Simulation summary

At the PBEsol level, monoclinic (P21/c) Hf0.5Zr0.5O2 with La on 6.25% of the cation sites, compensating vacancies on 1.56% of the O sites and uncompensated vacancies on 3.12% of the O sites (stress-free, one quasi-random Hf15Zr15La2O61 cell) (remark: not checked against measurements) shows a relative energy with respect to the ferroelectric Pca2_1 phase of -21.3 meV per formula unit.
At the optB88-vdW on rev-vdW-DF2 geometries level, an ordered monolayer of the alkyne C20H38 (R-C≡CH → RCC* + ½ H2, R = octadecyl) on unfunctionalized TiN(100) (remark: this kind of calculation missed its lab check) shows a packing density with the lowest energy per molecule among 3.2, 3.74 and 4.48 of 3.20 molecules/nm².
According to r2SCAN, an ordered substitutional alloy with Pd occupying 1/16 of the Ru sites in elemental ruthenium (P63/mmc) (Ru15Pd (P-6m2), uncharged cell, stretched in the [0001] direction with all other strains free to relax) (remark: run without spin, though a magnetic state lies lower at the highest stress) has a volume change at 1% tensile strain of 0.5 %, a volume change at 2.5% tensile strain of 1.4 %, a volume change at 5% tensile strain of 3.0 %, a volume change at 7.5% tensile strain of 4.5 %, a volume change at 8.8% tensile strain of 5.3 % and a volume change at 10% tensile strain of 6.0 %.
According to ωB97X-D3(BJ), the protolysis reaction ScBr3(g) + CH3CH(CH3)OH(g) → Sc(CH3CH(CH3)O)Br2(g) + HBr(g) has an entropy of reaction at 298 K and 1 bar of -9.2 J/(mol K) and a zero-point energy correction to the reaction enthalpy of -12.1 kJ mol⁻¹.
According to optB88-vdW//rev-vdW-DF2, the reaction Mo(NH2)(CO)4* → Mo(CO)4* + NH2* on Mo/N-terminated β-Mo2N(001) (remark: this method puts whole depositions too far uphill; a ligand is bound by another atom than usual; a bond is so stretched that an adsorbate may be little more than its pieces) has a reaction energy with each species adsorbed separately of 0.48 eV.
At the B3LYP-D4/C-PCM with 12 explicit outer waters level, Cu(C2H2N3)(C2H3N3)(H2O)3⁺ (aq) (square pyramidal, doublet, ligand bound by 2 ring N, protonated at ring N; ligand, in any protonation state: 1,2,4-triazole) shows an avg. d(Cu–N_ring) of 1.996 angstrom, an average Cu–OH₂ bond length of 2.113 angstrom, a number of hydrogen bonds accepted from the solute by outer-shell water molecules of 6 and a number of HOH···solute hydrogen bonds from the outer waters of 3.
According to HSE06//r2SCAN+rVV10, the clean rutile GeO2(110) surface after O → 2 Br exchange at 2.8 O sites per nm² (1.07 nm^2 surface supercell) (remark: sensitive to the slab's thickness) has a VBM of the upper half of the slab vs. vacuum of -7.61 eV and a CBM of the slab's upper half vs. vacuum of -4.63 eV.
According to r2SCAN, Mg at the Σ7 symmetric tilt GB with (321) boundary plane and [-111] rotation axis in fcc Rh (Rh substitutional site, 1.4 Å off the boundary plane, 1 solute/0.81 nm²) (remark: this method missed its lab check) has an E_seg vs. substitutional solute in bulk Rh (E_seg < 0: segregation favored) of 0.00 eV.
At the PBE0-D3(BJ)//ωB97X-D3(BJ) level, the gas-phase electron-impact dissociative ionization Cr(CO)5(N2) + e⁻ → N2⁺ + Cr(CO)5 + 2e⁻ shows a thermodynamic threshold (T = 0 K) of 16.67 eV.
According to rev-vdW-DF2, Cu at the Mo(110)/bilayer graphene coincidence interface (1.12 nm² per solute atom, 16:22 coincidence of surface unit cells, 6.2° in-plane rotation, strain in graphene of -0.1% and -2.6%) (remark: the same calculation in r2SCAN missed its lab check; an idealized interface, with no sites tried inside the graphene) has a Rice–Wang ΔW_sep per solute atom (solute on the graphene fracture surface, < 0 if embrittling) of 3.07 eV.
At the RPBE//rev-vdW-DF2 level, the reaction MoCp2* + O* → Mo(cyclo[CCHCHCHCH])(Cp)* + OH* on Mo(111) (remark: this method puts whole depositions too far uphill; an adsorbate's ring lies on the surface, and has nearly left its metal) shows a reaction energy with each species adsorbed separately of 0.02 eV.
According to r2SCAN+rVV10, rutile TiO2 with 1 Gd for Ti and 1 F for O in 16 formula units (lowest arrangement found, stress-free, space group Cm, the ideal rutile cell's axes a ≤ b) (remark: not checked against measurements; the rutile cell can't hold a distortion that may lower it) has a unit cell parameter a of 4.611 angstrom, a unit-cell edge length b of 4.613 angstrom, a lattice parameter c of 3.004 angstrom, a Vf.u. of 31.94 Å^3 and a largest cell-angle deviation Δθ_max from 90° of 1.1 °.
According to HISS, an O vacancy with added H near the interface of monoclinic HfO2(001) on amorphous SiO2 (2.5 Å into the monoclinic HfO2 from interface 1) (remark: one site in one model; shallow levels aren't counted; the passivant doesn't stay bonded at the defect; a nearby site is lower; a lower state of another sort isn't counted; includes a wider rearrangement of the stack; its depth differs with its charge) has a preferred charge state with EF at the top of the valence band of monoclinic HfO2 of 3 e and a q_stable (EF at CBM of m-HfO2) of -1 e.
At the r2SCAN on r2SCAN+rVV10 geometries level, a Ti atom (in Cl3Ti; bonded to 3 Cl, and to O and F of the surface) of reacted TiCl4 (split into Cl3Ti (on F, O and Zn) and Cl (on Zn)) on ZnO(10-10) (wurtzite), fluorinated, 11.9 F per square nanometre (surface coverage 0.75 nm⁻²) (remark: the surface is metastable, as it has a lower form; other products may be lower) shows a Bader effective charge of titanium in the ground state of 2.15 e.
According to r2SCAN ΔSCF, a missing O atom complexed with Y replacing Al in α-aluminum(III) oxide (charge +2, atom: O with 3 Al at 1.78 to 1.94 Å and 1 Y at 2.18 Å, 1.8 Å from the defect) (remark: such values missed their lab check) has a binding-energy shift of the O 1s photoemission peak from its position in the defect-free material of 0.79 eV, an initial-state component of the oxygen 1s XPS chemical shift, referenced to the defect-free host of 0.78 eV and a ΔEB(O 1s) due to final-state effects (vs. the pristine host) of 0.01 eV.
At the TASK on r2SCAN geometries level, CdTe (F-43m) with P on 6.25% of the Te sites (9.0×10²⁰ cm⁻³) (periodic array of neutral dopants, at the undoped r2SCAN+rVV10 lattice, no spin-orbit coupling) (remark: the same calculation in HSE06 missed its lab check) shows a calculated change in the gap between the host-like VBM and CBM on doping of -0.045 eV.
According to r2SCAN on HSE06 geometries, Mg on C's site next to O on C's site in C (Fd-3m) (charge -1, spin 1/2, about Cs symmetry, nucleus: C with 4 C at 1.53 to 1.55 Å, 2.32 Å from the atom with the most spin, mean of 2 alike) (remark: in a test radical the isotropic part was over 25% off the all-electron value) has a ¹³C Fermi contact term a of 46.9 MHz and a ¹³C anisotropic hyperfine parameter b (A∥ = a + 2b) of 5.06 MHz.
At the r2SCAN on HSE06 geometries level, Ag replacing In in cubic diindium trioxide (charge -1, spin 1/2, on the In site with 6 O at a mean 2.19 Å, about C2 symmetry, nucleus: Ag with 6 O at 2.12 to 2.52 Å, part of the defect and with the most spin) (remark: transition-metal guests' couplings missed their lab check; the orbital term is left out, and may be large) shows a ¹⁰⁷Ag isotropic hyperfine parameter A_iso of 115 MHz and a b(¹⁰⁷Ag) (A∥ = a + 2b) of 30.6 MHz.
According to ωB97M-V/SMD//B3LYP-D4, the second transition state in the aqueous cleavage of the Si-O bond of Si(OSiH3)3-OSiH3 (a cluster model of SiO2) by two HF (3 further explicit waters, etchant at 1 mol/L, its parts already together, associative path; at this point: H transfer) has a Si(central)–O(leaving) Wiberg index of 0.68, a q_IAO(central Si) of 1.90 e and a charge of the departing O atom in the intrinsic atomic orbital basis of -1.00 e.
At the r2SCAN level, an O atom (bonded to 4 Zn; 2.73 Å from the defect) at an O vacancy (charge +2; the missing O was bonded to 1 Ga and 3 Zn; nearest metals Zn at 1.7 Å, Ga at 2.3 Å, Ga at 2.6 Å, Zn at 2.8 Å and Zn at 2.8 Å) in amorphous In-Ga-Zn oxide (In:Ga:Zn = 1:3:6) (remark: such values missed their lab check; a learned potential made the glass; includes a lasting rearrangement of the glass) shows a C_Q(¹⁷O) of -1.51 MHz and an asymmetry parameter of the nuclear quadrupole interaction of 0.87.
According to r2SCAN+rVV10, a cluster of 4 Nb atoms on the bare MgO(100) surface (unreacted adsorbed state) (remark: this method missed its lab check) has an energy change on going from the flat-lying to the heaped or upright form of 1.45 eV.
At the r2SCAN+rVV10 level, the initially bare NiSi(010) surface (Pnma, shortest axis b) at an adsorbed O coverage of 10.6 nm⁻² (1.13 nm^2 surface supercell) (remark: a rebuilt layer, which a real surface needn't reach; from a provisional projection; the starting surface has a lower form) shows a mean ICOHP per O-Si bond, added O with 2 Si neighbors of -8.45 eV and an average O–Si ICOBI of added O atoms coordinated to 2 Si of 0.74.
According to optB88-vdW//rev-vdW-DF2, CH2CCHC(a) → CH2CCC(a) + H(a) on CoSi2(110)-Co/Si (remark: the same calculation in rev-vdW-DF2 missed its lab check) has an activation barrier relative to the adsorbed reactant of 1.05 eV.
According to r2SCAN ΔSCF on r2SCAN+rVV10 geometries, a surface Si atom (bonded to O and 2 C, and to O of the adsorbate; 1.2 Å below the adsorbate-free surface's top heavy atom) beside reacted CF3COOH (turned into C3H4F3O2 (with CH3 from the slab, on Si)) on amorphous SiO2 terminated with 2.1 OSiMe3 and 2.1 OH per nm² (surface coverage 0.69 nm⁻²) (remark: its lab check passed, but had no case like this; one small patch, and a learned potential made the glass; the surface is metastable, as it has a lower form; other products may be lower) has a BE(Si 2p3/2) relative to E_vac of the surface prior to adsorption (single-line experimental calibration) of 106.39 eV, a binding energy offset of the silicon 2p3/2 photoemission peak from the substrate's own peak of -1.99 eV, a Si 2p3/2 XPS shift due to initial-state effects, measured from the substrate's own peak of -1.81 eV and a final-state component of the Si 2p3/2 CLS (referenced to the substrate line) of -0.18 eV.